Computed values

Formula & System & Theory & Remark & Result \\
\hline
interstitial O atom in the vicinity of the a-HfO2/a-InGaZn4O7 interface & 1.9 Å into the amorphous HfO2 from interface 1, bonded to 2 Hf + 1 O at charge +2, bonded to 4 Hf at charge -2, Fermi level at the VBM of amorphous InGaZn4O7, against O2 molecules & HISS & one site in one model; not checked against measurements & formation energy (charge +1) -0.87 eV; formation energy (charge 0) 0.79 eV; formation energy (charge -1) 3.48 eV; formation energy (charge -2) 5.40 eV \\
F_O in amorphous Ga-Zn oxide (Ga:Zn = 1:2) & at an O site originally bonded to Ga at 1.85 Å, Zn at 1.97 Å, Zn at 2.02 Å, Zn at 2.12 Å, Fermi level at the conduction band minimum, against ½F2 and ½O2 & hybrid DFT (HSE06) & a learned potential made the glass; not checked against measurements; one site in one model & formation energy (charge +1) -0.64 eV; formation energy (charge -1) -0.26 eV \\
Ta(CH3)Br4 adsorbate on Al3Ta(110), Al-terminated & - & RPBE//rev-vdW-DF2 & the same calculation in rev-vdW-DF2 missed its lab check & formation energy (against Ta(s), HBr(g), CH4(g) and H2(g)) -2.82 eV \\
CH3CCH2 on the (0001) surface of cobalt & - & optB88-vdW//rev-vdW-DF2 & the same calculation in rev-vdW-DF2 missed its lab check; some starts fell apart, so it may be short-lived & formation energy (against CH4(g) and H2(g)) 2.39 eV \\